First-principles data

With r2SCAN+rVV10, we obtain for a Si dangling bond (backed by three Si, a centre of the Pb family) near the interface of SiO2 on Si0.75Ge0.25(110) strained to Si (0.7 Å into the Si0.75Ge0.25 from interface 2, total charge 0, reaction: Si-H + HF → Si-F + H2) (remark: one path at one site in one model; an end point may not be fully relaxed; the products have a lower arrangement; not checked against measurements) an energy of the final state relative to the neutral passivated site alone and HF in the gas of 0.42 eV.
With r2SCAN+rVV10, we obtain for a Ge dangling bond (backed by two Ge and one O) near the interface of HfO2 on Ge(001) (0.4 Å into the Ge from interface 2, the lower (001) face of Ge against HfO2, total charge 0, reaction: among the atoms of Ge-H + HF, a step that breaks Ge-H, O-Hf, Hf-O, O-H and Hf-F and forms Ge-F, Hf-O and H-H) (remark: one path at one site in one model; an end point may not be fully relaxed; may include a change elsewhere in the stack; not checked against measurements) an energy of the final state relative to the neutral passivated site alone and HF in the gas of -0.22 eV.